First-principles data

r2SCAN+rVV10 gives the (10-10) LuAl3C3 surface [P63/mmc, hexagonal] a surface energy of 2.2 J/m2.
DFT (r2SCAN) predicts that a neutral Ag vacancy in Ag3PTe4 [Pmn21] has a change of the net moment by a vacancy of 0.00 μB.
DFT (r2SCAN) predicts that HfPd5Ge [P4/mmm] has a formation energy of -0.7 eV/atom.
DFT (r2SCAN) gives Hf5Al3 [P63/mcm] a root-mean-square Fermi velocity of 2.33 10⁵ m/s, a plasma frequency along a of 2.31 eV, a plasma frequency along b of 2.31 eV and a plasma frequency along c of 2.63 eV.
DFT (r2SCAN) predicts that the (110) Nb5Sn surface [Cmmm, orthorhombic] has a surface energy of 2.1 J/m2.
DFT (r2SCAN) gives hexagonal YGaO3 [P63cm, hexagonal] (remark: no self-trapped carrier was found) an electron self-trapping energy of 0.00 eV.
r2SCANh gives Ca8Ge7AsO24 [P-1, triclinic] a volume of 10 Å³/atom.
DFT (r2SCAN) gives YRu2Ge2 [I4/mmm, tetragonal] a density of 8.21 g/cm³, an energy above competing phases of -91 meV/atom, a cohesive energy of 5.60 eV/atom and a states at Fermi level of 0.44 per eV per atom.